We ran r2SCAN+rVV10 on rescaled r2SCAN geometries on a neutral Va$_{\mathrm{B}}$ center in niobium diboride [P6/mmm, No. 191] (μ_B taken from the elemental phase) (remark: not checked against measurements; the real crystal is probably full of vacancies, unlike this ideal one) and found that its ΔE$_f$ is 0.22 eV.
We ran TASK on substitutional Si on the Ga site near the interface of Si$_3$N$_4$ on the polar faces of GaN (d = 4.0 Å from interface 2 into GaN, (000-1) N-face of GaN abutting Si$_3$N$_4$, NN: 4 N) (remark: one site in one model; shallow levels aren't counted) and found that its lowest-energy charge state over the entire GaN bandgap is 1 e.
When the Langmuir–Hinshelwood step RuCl2(CO)3* + AlH2* → RuCl(CO)3* + AlH2Cl* on Ru(0001) is calculated with harmonic transition-state theory on rev-vdW-DF2 (remark: this method missed its lab check on barriers; a ligand is bound by another atom than usual; the barrier may be too low, as DFT didn't follow the whole path), the base-10 logarithm of the per-site reverse rate constant in s⁻¹ at 300 °C and unit coverages is 1.2.
When interstitial Au at the perfect screw dislocation in Si [Fd-3m] (Burgers vector 1/2⟨110⟩, line along ⟨110⟩, core structure: glide set, reconstructed with a double period, one defect per 15.4 Å of line) is calculated with dielectric-dependent r2SCAN hybrid on r2SCAN geometries (remark: the same calculation in r2SCAN missed its lab check), the binding energy to the dislocation in charge state +1 (positive = attractive) is 2.13 eV.
We ran r2SCAN on t-phase Hf$_{0.5}$Zr$_{0.5}$O$_2$ (P42/nmc) doped with 6.25% Sc (cation-site basis) and 3.12% H (anion-site basis) (fully relaxed, single Hf$_{15}$Zr$_{15}$Sc$_2$O$_{62}$H$_2$ SQS) (remark: the same calculation in r2SCAN+rVV10 missed its lab check) and found that its ε$_r$^S (static, mean) is 62.7, its smallest eigenvalue of the static ε$_r$ tensor at zero strain change is 18.2, its intermediate principal static κ at fixed strain is 76.2 and its maximum principal value of the clamped static dielectric tensor (constant strain) is 93.7.
We ran r2SCAN+rVV10 on the reaction AsH2C(CH3)3(g) + CH3* → AsHC(CH3)3* + CH4(g) (exchange with a surface group; the molecule's H atom bonds to the surface group's C atom, and the rest of the molecule stays on the surface) at a surface Al atom on otherwise uncovered (110) surface of AlSb (co-adsorbed H on an adjacent Sb, slab supercell with 1.61 nm² surface area per side) and found that its Bader charge of the reacting Al atom at the transition state is 1.96 e, its Bader charge of the reacting C atom at the transition state is -0.67 e, its Bader charge of the reacting As atom at the transition state is -0.03 e and its Bader charge of the reacting H atom at the transition state is 0.17 e.
We ran ωB97M-V/C-PCM//B3LYP-D4 on Si(SiH$_3$)$_2$F-SiH$_3$ + CH3CO3H + HF in water, oxidation at the Si-Si bond (cluster model of silicon) (extra explicit H2O: 3, etchant: 1 M and preassociated, oxidation: multistep) (remark: this method missed its lab check; in ωB97M-V/SMD it lies below a neighboring minimum, so is no barrier from that side) and found that its Gibbs free energy of the first transition state (Si-O bond formation and H transfer) relative to the separated reactants at 25 °C is 43.7 kJ mol⁻¹.
When an O atom (of a hydroxyl; neighbours Zn at 2.04 Å (which has 4 O), Ga at 2.15 Å (5 O), In at 2.31 Å (5 O); H at 0.967 Å; 0.97 Å from the defect) at interstitial H (charge -1; as a hydroxyl; nearest metals Zn at 2.5 Å, Zn at 2.6 Å, Ga at 2.7 Å, In at 2.7 Å and In at 2.8 Å) in amorphous oxide with a metal composition of In:Ga:Zn = 5:1:6 is calculated with r2SCAN (remark: such values missed their lab check; a learned potential made the glass; it may ionize in a larger cell; metals trap two of the electrons, and in HSE06 such forms are almost never as stable as charge +1; includes a lasting rearrangement of the glass), the C_Q(¹⁷O) is -6.58 MHz and the asymmetry parameter of the nuclear quadrupole interaction is 0.41.
We ran r2SCAN ΔSCF on r2SCAN+rVV10 geometries on a Cl atom (bonded to Al; accepting an H bond from O) of intact adsorbed AlMeCl2 on am-HfO$_2$ with a surface OH concentration of 6.7 per nm² (surface coverage 0.84 nm⁻²) (remark: its lab check passed, but had no case like this; one small patch, and a learned potential made the glass; partly dissociated, with a bond stretched by over 18%) and found that its Cl 2p3/2 BE (vs. E$_{vac}$ of the adsorbate-free surface, one-point calibration to experiment) is 203.00 eV.
We ran HSE06 on r2SCAN geometries on a Ga atom (bonded to 4 O; 3.62 Å from the defect) at an O vacancy with one H 4.0 Å away (charge -1; as H on metal; the missing O was bonded to 2 In and 1 Ga; the metals nearest to the vacant site are Zn at 1.7 Å, In at 2.0 Å, In at 2.5 Å, Zn at 3.0 Å and Ga at 3.5 Å) in a-InGaZnO$_4$ (cooling rate 270 K/ps) (remark: such values missed their lab check; a learned potential made the glass; it may ionize in a larger cell; metals trap two of the electrons, and in HSE06 such forms are almost never as stable as charge +1; the sign means little, as η is near 1) and found that its quadrupole interaction constant C_Q of the ⁷¹Ga nucleus is -18.3 MHz.
We ran PBE0-D3(BJ) on r2SCAN+rVV10 geometries on the reaction Ca-O + NH3 → Ca-NH2 + H-O of one molecule with one Ca-O bond in amorphous CaMgSi2O6 (at one 2.31 Å bond picked for a low transition state and for a low product, with the attacked Ca bonded to 6 O, and the leaving O to 1 Si and 2 Ca at angles of 108° and 132° to the bond) (remark: a learned potential made the glass) and found that its computed E$_g$ (Γ point, unreacted cell without the molecule) is 6.39 eV and its computed band gap E$_g$ of the simulation cell (Γ point, pre-reactive complex) is 6.43 eV.
We ran HSE06 on r2SCAN geometries on an H atom (neighbours Ga at 1.60 Å (which has 4 O), Zn at 1.82 Å (5 O); nearest O at 2.41 and 2.47 Å) at interstitial H (charge -1; as H on metal; nearest metals Ga at 1.6 Å, Zn at 1.8 Å, Ga at 2.9 Å, Ga at 3.2 Å and Zn at 3.2 Å) in amorphous gallium zinc oxide with an atomic Ga:Zn ratio of 2:1 (remark: such values missed their lab check, which had only other elements; a learned potential made the glass; usually not the lowest form at this charge) and found that its C_Q(²H) is 0.078 MHz and its asymmetry parameter of the nuclear quadrupole interaction is 0.20.